{"compound": "CdAt2", "space_group": "R-3m", "system": "sheet, 1 layer", "method": "LDA", "directionally averaged hole effective mass (harmonic mean) [m₀]": 0.661}